First-principles data

[GGA-PBEsol] Zn at the coincidence interface of Mo(001) with TiN(001), one solute atom per 0.79 nm², matched at 8:9 surface cells, rotated by 45°, TiN strained by -0.7% and -0.7% (remark: the same calculation in r2SCAN missed its lab check; an idealized interface, with no sites tried inside the TiN): Rice-Wang ΔW_sep per solute, solute retained on the cleaved TiN surface (< 0 embrittling) = 2.56 eV